{"compound": "H2 adsorbed on a β-Si3N4(0001) surface terminated with 6.0 OH nm⁻² and 6.0 NH nm⁻²", "system": "molecularly adsorbed at 0.67 per nm²", "method": "r2SCAN+rVV10", "remark": "not checked against measurements; the surface is metastable, as it has a lower form", "adsorbate binding energy E_b (more negative = stronger binding) [eV]": -0.07}
{"compound": "SiMe3(NHSiMe3) adsorbed on Si(100)-(2×1), with one OH and one H on each dimer, and every OH on the same side of the row", "system": "molecularly adsorbed at 0.85 per nm²", "method": "HSE06-D3//r2SCAN+rVV10", "remark": "not checked against measurements", "adsorbate binding energy E_b (more negative = stronger binding) [eV]": -0.98}
{"compound": "NEt3 adsorbed on hydroxylated monoclinic HfO2(-111), with 2.3 terminal OH and 2.3 bridging OH per nm²", "system": "coverage 0.76 per nm², intact", "method": "ωB97M-V//r2SCAN+rVV10", "remark": "not checked against measurements", "adsorbate binding energy E_b (more negative = stronger binding) [eV]": -1.23}
{"compound": "CHF3 on clean Ir(111)", "system": "molecularly adsorbed at 0.98 per nm²", "method": "rev-vdW-DF2", "remark": "the same calculation in r2SCAN+rVV10 missed its lab check", "adsorbate binding energy E_b (more negative = stronger binding) [eV]": -0.18}